aqueous-phase scission of the silicon–oxygen bond in Si(OH)F2-OSiH3 (a molecular model for SiO2) by H3PO4, 2 additional explicit H₂O, etchant at 1 mol L⁻¹, associative reaction path; PBE0-D3(BJ)/SMD//B3LYP-D4 (remark: this method missed its lab check); Gibbs energy barrier at 25 °C (largest rise from the reactants or any minimum reached first) 45.9 kJ/mol; log10 of the Eyring rate per bond in s⁻¹ (25 °C, 1 mol/L of etchant) 4.8
amorphous Ga-Zn-O with Ga:Zn = 2:1, O atom (bonded to 2 Ga and 1 Zn; 2.43 Å from the defect) at an O vacancy with one H 2.0 Å away (charge -1; as H on metal; the missing O was bonded to 2 Ga and 2 Zn; the metals nearest to the vacant site are Ga at 1.5 Å, Zn at 1.6 Å, Ga at 2.0 Å, Zn at 2.7 Å and Zn at 2.8 Å); r²SCAN (remark: such values missed their lab check; a learned potential made the glass; metals trap two of the electrons); quadrupole coupling C_Q of ¹⁷O -2.73 MHz; field-gradient asymmetry η 0.89
(101)-oriented α-cristobalite SiO2 with a single-silanol surface concentration of 4.9 × 10¹⁴ cm⁻², N atom (in C5H12CuNO; bonded to 3 C and Cu) of the adsorbed product of the step O-H* + Cu(dmap)2 → O-Cu(dmap)* + Hdmap (dmap = 1-dimethylamino-2-propoxo), adsorbate coverage of 0.61 per nm²; r2SCAN ΔSCF on r2SCAN+rVV10 geometries (remark: not checked against measurements; the product may have lower forms); core-level N 1s binding-energy shift (relative to N bonded to 3 H in gaseous NH3) 0.82 eV; initial-state part of the N 1s shift (relative to N bonded to 3 H in gaseous NH3) 3.49 eV; final-state (screening) part of the N 1s shift (relative to N bonded to 3 H in gaseous NH3) -2.67 eV
W2N (I41/amd), freestanding (101) thin film (t = 1.13 nm), 18 layers of atoms, both sides ending in W and cut 0.94 Å out from the next N/W plane, temperature 300 K, conduction along [010]; RPBE on rescaled r2SCAN geometries (remark: not checked against measurements; functionals differ widely on its moments); ballistic conductance per width (Fermi level shifted by -0.2 eV) 6.40 G₀/nm; ballistic conductance per width (Fermi level shifted by -0.1 eV) 6.40 G₀/nm; ballistic conductance per width (Fermi level shifted by +0.1 eV) 6.88 G₀/nm; ballistic conductance per width (Fermi level shifted by +0.2 eV) 6.59 G₀/nm
MgZnO2 in space group Pmc2₁ with 3.12% Zr substitution on the Mg sublattice, 6.6×10²⁰ cm⁻³, ordered alloy, periodic dopants in charge state q = 0, undoped lattice parameters from r2SCAN, w/o SOC; TASK on r2SCAN geometries (remark: not checked against measurements); mean energy of the second-lowest Zr d level in the conduction band (above the valence band edge) 6.33 eV; bottom of the second-lowest Zr d level in the conduction band (above the valence band edge) 6.04 eV; top of the second-lowest Zr d level in the conduction band (above the valence band edge) 7.07 eV; filling of the second-lowest Zr d level in the conduction band 0.0 %; share on Zr of the second-lowest Zr d level in the conduction band 43 %
hexagonal 2H-MoTe2 (P63/mmc) with Te sites 2.08% occupied by Se (5.4×10²⁰ dopants/cm³), bulk layered structure, periodically repeated neutral impurities, r2SCAN+rVV10 lattice of the pure host, spin-orbit coupling not included; TASK on r2SCAN+rVV10 geometries (remark: not checked against measurements); energy of the conduction valley at K relative to the band edge (undoped host) 0.027 eV; change on doping in the energy of the conduction valley at K relative to the band edge -0.018 eV; depth of the valence valley at K below the valence band edge (undoped host) 0.038 eV; change on doping in the depth of the valence valley at K below the valence band edge 0.015 eV
the gas-phase protolysis Ta(CH3O)3Cl2 + CH3OH → Ta(CH3O)4Cl + HCl; PBE0-D3(BJ)//ωB97X-D3(BJ) (remark: the same calculation in ωB97M-V missed its lab check on activation energies; the saddle lies below the separated products); activation enthalpy at 298 K (from separated reactants, singlet path) -6.0 kJ/mol
gaseous ZrCl3(OEt), name: trichloro(ethoxo)zirconium; binary-encounter-Bethe (BEB) theory on Hartree-Fock orbitals with an ωB97M-V threshold (remark: not checked against measurements); electron-impact ionization rate coefficient (Maxwellian electrons, kT = 2 eV) 2.5e-16 m³/s
AlH(CH3)2 + H2 → AlH2(CH3) + CH4 (gas-phase protonolysis); PW6B95-D3(BJ)//ωB97X-D3(BJ) (remark: the same calculation in ωB97M-V missed its lab check on activation energies); activation enthalpy at 298 K (from separated reactants, singlet path) 105.5 kJ/mol
Mo(110)-(2×1)-O (θ = 1/2, 3-fold hollow sites), In atom (in C2H6In; bonded to 2 C, and to 2 O of the surface) of the adsorbed product of the step InMe3 → InMe2* + Me*, adsorbate coverage of 0.89 per nm²; r2SCAN ΔSCF on r2SCAN+rVV10 geometries (remark: its lab check passed, but had no case like this; its calibration, in a metal, may not carry over; the product may have lower forms); core-level In 3d5/2 binding energy (from the Fermi level, calibrated to one measured line) 445.18 eV
4H-SiC, copper-on-silicon substitution, site 2b, first coordination shell 4 × C, average site–C distance 1.89 Å; HSE (remark: this method missed its lab check on levels); zero phonon line (hole capture at charge -2) 1.86 eV; relaxation energy (hole capture at charge -2) 0.26 eV; mean phonon energy (hole capture at charge -2) 87 meV; lower bound on the Huang Rhys factor (hole capture at charge -2) 3.0; classical barrier to nonradiative capture (hole capture at charge -2) 2.45 eV; emission peak if radiative (hole capture at charge -2) 1.60 eV
S-substituted InSb (F-43m, 1.56% S occupancy on the Sb site, 2.3×10²⁰ cm⁻³), without spin-orbit coupling, r2SCAN+rVV10 cell size and shape kept as before doping, periodically spaced neutral dopants; LAK on r2SCAN geometries (remark: not checked against measurements); shift on doping of the lowest level into which the conduction band edge splits -0.144 eV; spectral weight of the lowest level into which the conduction band edge splits 84 %; shift on doping of the second-lowest level into which the conduction band edge splits 0.405 eV; spectral weight of the second-lowest level into which the conduction band edge splits 12 %
rutile GeO2, aluminum interstitial, charge state +3; HSE; distance from Al to O (the 2 nearest O) 1.75 Å; stretching force constant between Al and O (the 2 nearest O) 16.6 eV/Å²; distance from Al to O (the 3rd to 6th nearest O) 1.94 Å; stretching force constant between Al and O (the 3rd to 6th nearest O) 2.4 eV/Å²
amorphous In-Ga oxide (In:Ga = 1:5), O atom (of a hydroxyl; neighbours Ga at 1.87 Å (which has 4 O), Ga at 1.99 Å (5 O); H at 0.969 Å; 0.97 Å from the defect) at interstitial H (charge +1; as a hydroxyl; nearest metals Ga at 2.4 Å, Ga at 2.5 Å, Ga at 2.6 Å, Ga at 3.0 Å and Ga at 3.4 Å), 1 eV broadening, energy scale calibrated to ZnO's measured peak; r2SCAN with half a core hole (remark: not checked against measurements; a learned potential made the glass); peak cross-section of the O K-edge absorption (1st of 3 peaks) 1.26 Mb; peak cross-section of the O K-edge absorption (2nd of 3 peaks) 0.98 Mb; peak cross-section of the O K-edge absorption (3rd of 3 peaks) 0.86 Mb
α-SnO (P4/nmm), F on O's site next to a vacancy of O, charge +1, atom: F with 4 Sn at 2.30 to 2.44 Å and 3 O at 2.57 to 2.62 Å, part of the defect; r²SCAN; Bader charge of F (ground state) -0.84 e
cubic diamond (C), hydrogen–tin defect pair (H_i–Sn_C), charge +1, nearly C3v symmetry, local vibrational mode: the highest of 2, mainly a stretch of C-H; RPBE at r2SCAN's lattice; harmonic wavenumber 3175 cm-1
amorphous In-Ga-Zn oxide (In:Ga:Zn = 1:1:4), O atom (bonded to 1 In and 2 Zn; 3.32 Å from the defect) at an O vacancy holding one H (charge -1; as H on metal; the missing O was bonded to 1 In and 2 Zn; nearest metals Zn at 1.6 Å, Zn at 1.8 Å, In at 1.8 Å, In at 2.8 Å and Zn at 2.8 Å); HSE06 on r2SCAN geometries (remark: such values missed their lab check; a learned potential made the glass; metals trap two of the electrons, and in HSE06 such forms are almost never as stable as charge +1; the sign means little, as η is near 1); quadrupole coupling C_Q of ¹⁷O -4.01 MHz
H/Si(111) (initially one H atop each surface Si) with 5.2 × 10¹⁴ cm⁻² of added HCl, recoil ejection of H from the surface, one trajectory with 4.203 eV imparted along the outward normal to H lying 2.27 Å below the uppermost atom and held to the surface by 1 H-Si bond, 1.15 nm² surface cell at 0 K; r2SCAN molecular dynamics; force pulling the H back (at 1.94 fs) 1.92 eV/Å; force pulling the H back (at 4.11 fs) 2.66 eV/Å; force pulling the H back (at 6.85 fs) 2.46 eV/Å; force pulling the H back (at 11.13 fs) 0.93 eV/Å; force pulling the H back (at 17.61 fs) 0.34 eV/Å; force pulling the H back (at 29.04 fs) -0.09 eV/Å
threefold-coordinated Si atom with one dangling bond and three O neighbours, near the interface between SiO2 and Si0.75Ge0.25(001) strained to the Si lattice, 3.6 Å into the amorphous SiO2 from interface 2, total charge 0, reaction: Si-H + NH3 → Si-NH2 + H2; RPBE (remark: one path at one site in one model; the reactants have a lower arrangement; not checked against measurements); forward barrier 1.20 eV
amorphous oxide with a metal composition of In:Ga:Zn = 3:1:1, O atom (bonded to 3 In; 2.64 Å from the defect) at interstitial H (charge -1; as a hydroxyl; nearest metals In at 2.6 Å, Zn at 2.8 Å, In at 2.8 Å, In at 2.9 Å and In at 3.0 Å); r²SCAN (remark: not checked against measurements; a learned potential made the glass; it may ionize in a larger cell; metals trap two of the electrons, and in HSE06 such forms are almost never as stable as charge +1; includes a lasting rearrangement of the glass; without the cell's charged background, about 0.2 eV higher per unit of positive charge; with the core hole its sign may differ); initial-state O 1s binding-energy shift (relative to its element's mean in the defect-free film) -0.33 eV; initial-state O 1s binding-energy shift (relative to the same atom without the defect) -0.16 eV
an antiparallel bilayer of SnS2 sliding from AbC AcB to AbC BaC stacking, at +4% biaxial strain, sites lettered from the bottom, anions in capitals; optB86b-vdW (remark: not checked against measurements); peak interlayer shear stress 467 MPa
Al(CH3CH(CH2)CH3)2(Me-amd) adsorbed on Al-terminated Ni2Al3(10-11), Me-amd: N,N'-dimethylacetamidinate; RPBE//rev-vdW-DF2 (remark: the same calculation in rev-vdW-DF2 missed its lab check); adsorption energy (negative if bound) -0.30 eV; formation energy (against Al(s), CH4(g), NH3(g) and H2(g)) 10.53 eV
CHCHCCHCHCHCO* fragmentation step giving CHCHCHCCHCH* + CO* on an Rh(100) slab; RPBE//rev-vdW-DF2 (remark: not checked against measurements); reaction energy (each species adsorbed separately) -0.61 eV
elementary step SiH3Cl* → SiH2Cl* + H* on NiSi(111) (Ni/Si termination, CO precoverage 8.6 nm⁻²), supercell area of 1.16 nm²; harmonic transition-state theory on RPBE//rev-vdW-DF2 (remark: the surface itself rearranges); log10 of the reaction probability per collision from the gas (300 °C, if the layer doesn't block it) -19.4
Co on Hf's site in free-standing monolayer 1T-HfSe2; rev-vdW-DF2 (remark: depends on the cell's size; a carrier spreads over the cell; not checked against measurements); formation energy when neutral (from hcp Co and hcp Hf) 4.10 eV
In3AlAs4 (P-43m), Pt on In's site, an ordered alloy, with the pure elements as reservoirs; r2SCAN+rVV10 with HSE06 band edges (remark: not checked against measurements); formation energy with Fermi level in mid gap 1.87 eV; most stable charge with Fermi level in mid gap 0.00 e
InAlP2 (P-4m2) with 6.25% O substitution for P (1.4×10²¹ cm⁻³), ordered alloy, periodic dopants in charge state q = 0, undoped lattice parameters from r2SCAN, w/o SOC; LAK on r2SCAN geometries (remark: not checked against measurements); energy of the conduction valley at 0.21 of the way from Γ to Z relative to the band edge (undoped host) 0.137 eV; change on doping in the energy of the conduction valley at 0.21 of the way from Γ to Z relative to the band edge -0.045 eV; energy of the conduction valley at R relative to the band edge (undoped host) 0.324 eV
reaction Zr(Cp)* → Zr* + (Cp)* on Al-terminated D023-ZrAl3(110); harmonic transition-state theory on r2SCAN+rVV10//rev-vdW-DF2 (remark: the same calculation in rev-vdW-DF2 missed its lab check on barriers); log10 of the forward rate constant in s⁻¹ (200 °C) -15.6; log10 of the forward rate constant in s⁻¹ (300 °C) -10.7; log10 of the forward rate constant in s⁻¹ (400 °C) -7.2; log10 of the backward rate constant in s⁻¹ (300 °C, per site at unit coverages) 7.1
ZnO (space group P6_3mc) doped with 8.8×10²⁰ cm⁻³ of Ce replacing 2.08% of the Zn atoms, periodic array of neutral dopants, at the undoped r2SCAN lattice, site symmetry m; r²SCAN (remark: not checked against measurements; another form is close in energy, and other methods may prefer it; the relaxation didn't fully converge); mean linear lattice strain if the cell were freed 0.478 %; lattice strain along c if the cell were freed 0.395 %; lattice strain perpendicular to c if the cell were freed 0.519 %; linear lattice strain per dopant density 5.42 Å³; theoretical change in the band gap from the dopants' lattice strain alone -0.020 eV
InAl7N8 (Cm), Sr on Al's site, an ordered alloy, on the 2a site with 4 N neighbours at a mean 1.91 Å; HSE; distance from the Sr atom to its nearest neighbour, N (charge +1) 2.32 Å; displacement of the Sr atom from the lattice site (charge +1) 0.14 Å; distance from the Sr atom to its nearest neighbour, N (charge 0) 2.33 Å; displacement of the Sr atom from the lattice site (charge 0) 0.13 Å; distance from the Sr atom to its nearest neighbour, N (charge -1) 2.31 Å; displacement of the Sr atom from the lattice site (charge -1) 0.06 Å
free-standing 4-cation-layer film of hexagonal P-3m1 La2O3 with (0001) faces, 3 O removed per face with 2 F added for each, per 53 Å² cell, 2×2 periodicity, orientation indexed to a = 3.9 Å, b = 3.9 Å, c = 6.1 Å; one-shot HSE06 on r2SCAN+rVV10 orbitals and geometries (remark: not checked against measurements; the film left that phase as it relaxed, and what it became depends on the search; the phase may yet survive in DFT); excess energy per surface area (mean of both faces, relative to the crystal and free HF and H2O at 0 K) -1.880 J/m²; energy relative to the bulk hexagonal (P-3m1) phase and free HF and H2O at 0 K -783.7 meV per cation; energy change from the bare film (per O replaced by 2 F, taking up HF and giving off H2O, negative if favorable) -2.893 eV
monoclinic (P21/c) ZrO2 with La on 3.12% of the cation sites and H on 1.56% of the anion sites, stress-free, one quasi-random Zr31LaO63H cell; GGA-PBEsol; mean static permittivity (at fixed strain) 20.9; lowest principal static permittivity (at fixed strain) 17.2; middle principal static permittivity (at fixed strain) 21.9; highest principal static permittivity (at fixed strain) 23.7